At the r2SCAN meta-GGA level, the Cr-Rh compound CrRh (Cmmm) shows an atomic volume of 12.6 Å^3/atom.

At the vdW-DF-C09 level, the (110) surface of HfSiO4 (I41/amd) (9.3 Å film) (remark: doubtful: it includes the strain energy of another functional's geometry) shows a surface energy σ of 1.74 J/m².

According to HSE06 hybrid DFT, the (110) face of Hf-Ir-Cu-Al compound HfIrCuAl (F4̄3m) (8.8 Å slab) has a DOS within ~0.2 eV of EF of 0.448 states/eV per atom.

At the MS-B86bl level, a neutral C interstitial in V2Pt3 (I4/mmm) (25-atom cell) shows a DOS within ~0.4 eV of EF of 0.742 states/eV per atom.

According to HSE06 hybrid DFT, Sr3PbZr4Se12 (Pm) has a computed band gap Eg of 1.05 eV.

At the r2SCAN+D3(BJ)-ATM level, the (010) face of ScIn₃S₆ (scandium indium sulfide) (P2₁/m) (3.8 Å slab) shows a surface energy σ of 0.35 J/m².

According to HSE06 hybrid DFT, the (110) surface of Ba5Zn4Ga (P4/mmm) (5.6 Å film) (remark: doubtful) has a DOS within ~0.2 eV of EF of 0.703 states/eV per atom.

At the HSE06 hybrid DFT level, the (110) face of V-Rh compound V₃Rh₇ (C2/m) (14.5 Å slab) shows a DOS within ~0.2 eV of EF of 0.557 states/eV per atom.

At the DFT-LDA level, Ag incorporated on the Hg sublattice (AgHg) (next to 4 S) in ordered Hg₀.₃₇₅Zn₀.₆₂₅S₀.₃₇₅Se₀.₆₂₅ (P3m1) (1-in-9 replacement) (remark: doubtful) shows a total magnetization of the cell of 0.201 μ_B and a largest single-site spin moment (m_max) of 0.038 μ_B.

At the rVV10 level, a sheet of InSrBF₆ (P1) (2L) (remark: doubtful) shows a valence band maximum below the vacuum level of 7.29 eV.

According to DFT (PBEsol), the (100) surface of Pb2HfRuO6 (I4/m) (11.3 Å film) has a surface energy σ of 1.22 J/m².

According to HISS, a neutral vacant Ni site (VNi) (12-fold site) in Mg-Ni compound MgNi₃ (P4̄m2) (periodic cell with 24 atoms) has a DOS within ~0.4 eV of EF of 0.523 states/eV per atom.

According to r2SCAN+SOC, Y₃NiAl₃Ge₂ (yttrium nickel aluminum germanide) (P31m) has a DOS within ~0.4 eV of EF of 0.430 states/eV per atom.

At the BLYP level, Si incorporated on the P sublattice (SiP) in ZnAgPS₄ (I4̄) (1-in-5 replacement) (remark: doubtful: it includes the strain energy of another functional's geometry) shows a substitutional energy of -0.69 eV.

According to DFT (PBEsol), C incorporated on the Ge sublattice (CGe) (next to 2 Si and 2 Sn) in Sn₃Ge₂Si₇ (Pm) (1-in-4 replacement) has a substitutional energy of 1.60 eV.

At the r2SCAN meta-GGA level, Hg incorporated on the Al sublattice (HgAl) (next to 6 Al, 3 Ta and 3 Ti) in Ti₃Ta₂Al₂C₃ (titanium tantalum aluminum carbide) (R3m) (1-in-8 replacement) shows a lattice parameter along the a axis of 3.091 Å, a unit-cell edge length c of 48.89 Å, an average bond length at the dopant site (12 nearest neighbors) of 3.001 Å and a relative change in mean atomic volume of 0.902 %.

At the r2SCAN meta-GGA level, the (100) face of Sr-Zn-In-Sn compound SrZnIn₂Sn (I4mm) (7.1 Å slab) shows a mean nearest-neighbour distance of 2.894 Å, a separation of the film's two opposite outermost atomic planes of 5.177 Å and a shortest interatomic distance of 2.658 Å.

According to DFT (PBEsol), the Hf-Ir-Rh-Sn compound HfIrRhSn (I4̄m2) has a ΔEf of -0.73 eV/atom.

According to HISS, the (010) surface of Hf2WIrO8 (Cmm2) (10.2 Å film) (remark: doubtful: it includes the strain energy of another functional's geometry) has a surface energy σ of 0.84 J/m².

At the HSEsol level, the (110) face of RuCoGaGe (ruthenium cobalt gallium germanide) (F4̄3m) (4.2 Å slab) (remark: doubtful) shows a net magnetic moment μ of 0.30 μ_B/atom.

At the rVV10 level, CsRbPdS₂ (cesium rubidium palladium sulfide) (Imm2) shows a direction-averaged hole mass mh (harmonic mean) of 1.250 m0.

According to DFT (PBEsol), the (010) surface of HgZn2SSe2 (Imm2) (6.1 Å film) has an E_vac − E_CBM of 4.19 eV.

According to DFT (PBEsol), the (100) surface of TaRuCo2 (I4/mmm) (9.2 Å film) has a work function Φ of 4.58 eV.

According to SevenNet-0 (machine-learned potential), the Ti-Ni compound TiNi₅ (Cmmm) has an isotropic shear modulus μ (Hill approximation) of 71.34 GPa, a Young's modulus (Voigt–Reuss–Hill average) of 192.1 GPa, a VRH Poisson's ratio of 0.346, a polycrystalline P-wave velocity of 6.017 km/s, a polycrystalline shear wave velocity of 2.917 km/s and an elastic Debye temperature θD of 435.3 K.

At the r2SCAN+D3(BJ)-ATM level, ordered In₀.₅Ga₀.₅Se₀.₇₅Te₀.₂₅ (Pm) shows a direction-averaged hole mass mh (harmonic mean) of 0.238 m0.

According to r2SCAN meta-GGA, TiAuGa2 (P4/mmm) has an atomic volume of 15.9 Å^3/atom.

At the HSE06 hybrid DFT level, a neutral N vacancy (site 2 of 3) in ZrTi7N8 (Cmmm) (32-atom cell) shows a DOS within ~0.4 eV of EF of 0.335 states/eV per atom.

According to PET-MAD-S 1.6 (machine-learned potential), Ca₂RhGeSn (C2/m) has a ΔEf of -0.77 eV/atom.

According to DFT (PBEsol), a (100) film of Hf-Mo-Ga compound HfMo₂Ga₂ (around 10 Å in thickness, indices relative to the ordered structure's axes) has a computed band gap Eg of 0.00 eV.

According to DFT (PBEsol), a neutral Rh vacancy in TiRh2Al8 (Immm) (33-atom cell) has a DOS within ~0.4 eV of EF of 0.360 states/eV per atom.

At the SG4 level, the (11-20) surface of HgBiAs (R3m) (10.0 Å film) (remark: doubtful: it includes the strain energy of another functional's geometry) shows a surface energy σ of 0.38 J/m².

At the HSE06 hybrid DFT level, Pd incorporated on the Pt sublattice (PdPt) (site 2 of 2) in La-Ir-Pt compound La₃IrPt₂ (C2/m) (1-in-12 replacement) shows a DOS within ~0.4 eV of EF of 0.484 states/eV per atom.